We ran r2SCAN on tetragonal Ba2GaO3Br (P4/nmm) (remark: doubtful: the cell is unstable against strain in DFT) and found that its elastic modulus C11 is 111.3 GPa, its elastic modulus C12 is 67.60 GPa, its elastic modulus C13 is 15.61 GPa, its elastic modulus C33 is -3.90 GPa and its elastic modulus C44 is 27.26 GPa. When tetragonal ZnRhSi2 (P4/nmm) (under uniaxial strain of +1.5% in the [010] direction) is calculated with PET-OMAD-S (machine-learned potential), the E_strain is 0.036 meV per atom and the longitudinal stress in uniaxial tension (+) or compression (−) is 0.078 GPa. When hexagonal MnCo7 (P-6m2) is calculated with PBEsol (remark: doubtful), the a-axis length is 4.925 angstrom, the lattice parameter c is 3.927 angstrom, the crystallographic density D_x is 9.411 g/cm3 and the mean nearest-neighbor separation is 2.422 angstrom. We ran PBEsol on Y2InGaAl3N7 (Cm) (remark: doubtful) and found that its directionally averaged hole effective mass (harmonic mean) is 2.062 m₀. We ran vdW-DF-cx on cubic WCo4Al (F-43m) and found that its calculated band gap is 0.00 eV. We ran r2SCAN on orthorhombic Ti4IrNiAl6 (Imm2) and found that its formation enthalpy is -0.56 eV atom⁻¹. Experiment gives unstrained Ga2Se3 (β, Cc) a band gap of 1.98 eV (300 K, indirect, optical absorption). We ran M05-2X on monoclinic Ga2Se3 (uniaxial [010] strain of +1%, laterally clamped) and found that its calculated band gap is 4.69 eV. We ran MACE-MPA-0 (machine-learned potential) on trigonal NdAlSi2 (P-3m1) (+0.8% biaxial strain parallel to (0001)) and found that its mean atomic volume is 20.9 Å^3/atom. We ran HSE06 on rhombohedral LuBiC3N6 (R3) (+2% biaxial strain parallel to (0001)) and found that its mean atomic volume is 16.9 Å^3/atom. When tetragonal MnCo4Ni4 (I4/mmm) is calculated with r2SCAN, the transverse wave speed c_T in a polycrystalline solid is 3.207 km/s and the Θ_D (elastic) is 480.4 K. We ran r2SCAN+rVV10 on trigonal W2VTe4Se2 (P3m1) and found that its formation enthalpy is -0.31 eV atom⁻¹. When monoclinic PtPd3P (C2/m) (+1% biaxial strain parallel to (001)) is calculated with mBEEF, the mean atomic volume is 14.9 Å^3/atom.